First-principles data

- hexagonal Ni$_3$AlTe$_2$ (P6$_3$/mmc, #194): r2SCAN resistivity at 300 K of a square wire 8 nm wide in r2SCAN 25.6 μΩ cm
- TlCuZn2As2S6 (I-42m), temperature: 300: Boltzmann equation in r²SCAN mean lattice thermal conductivity at 300 K by the Boltzmann equation in r2SCAN 0.51 W/(m K), lattice thermal conductivity in its worst direction at 300 K by the Boltzmann equation in r2SCAN 0.48 W/(m K), ratio of the best direction's lattice thermal conductivity to the worst's at 300 K by the Boltzmann equation in r2SCAN 1.21, mean width of the phonons, as a share of their frequency, in r2SCAN at 300 K 4.9 %, share of the lattice thermal conductivity that is tunnelling between modes in r2SCAN at 300 K 41 %